According to DFT-r2SCAN, an Ag atom occupying a Cu lattice site (site 5 of 5) in Cu₅Sc₅O₁₃ [#1] (sublattice concentration 1/10) has a net spin moment of the cell of 4 μB and a largest spin moment on one atom of 0.601 μB. At the DFT-PBEsol level, a Re atom occupying a Mo lattice site (12-fold site) in Al₈Mo₃ [#12] (sublattice concentration 1/9) shows a substitution energy of 0.7 eV. According to vdW-DF3-opt1, Al₂Ir₃Mo(110) surface [#123] (slab thickness = 8.1 Å) (remark: doubtful: it includes the strain energy of another functional's geometry) has a surface energy of 2.7 J/m². According to MACE-MPA-0 (machine-learned potential), Ni₇Fe₂Y₂La [#5] has a volume of 15 Å³ per atom. According to rVV10, a Se atom occupying a S lattice site (site 7 of 10) in MoNbTa₃S₁₀ [#8] (sublattice concentration 1/30) (remark: doubtful: the average over energy may be far from the value at the Fermi level itself, and can even change the other way) has a density of states within about 0.4 eV of the Fermi level of 0.552 states/eV per atom. At the HISS level, the (010) surface of Pd3Ge [Pnma] (7.8 Å film) shows a work function of 4.3 eV. According to rSCAN, Ag₂MgGeO₄ [#82] (remark: doubtful: it includes the strain energy of another functional's geometry) has an energy of formation of -1.5 eV per atom. According to OFR2, a Se atom occupying a Te lattice site (next to 3 Ag and 3 Sb) in Ag₄GeSb₃Te₈ [#166] (12.5% Se doping) has a density of states within about 0.4 eV of the Fermi level of 0.288 states/eV per atom. At the HISS level, an As atom occupying a Se lattice site (site 3 of 3) in TiZr₂Se₃Te₃ [#156] (sublattice concentration 1/12) (remark: doubtful: the average over energy may be far from the value at the Fermi level itself, and can even change the other way) shows a density of states within about 0.4 eV of the Fermi level of 0.135 states/eV per atom. According to DFT-PBEsol, ordered Cd₀.₅Zn₀.₅S₀.₇₅Se₀.₂₅ [#8] has a volume of 23 Å³ per atom. At the DFT-HSE06 level, a (010)-oriented film of RuNb₃ (approximately 9 Å thick, {110} in cubic notation, with vanadium replacing the outermost niobium) shows a calculated band gap of 0.0 eV. At the r2SCAN+rVV10 level, BeMg₃Te₄ [#215] shows a volume of 30 Å³ per atom.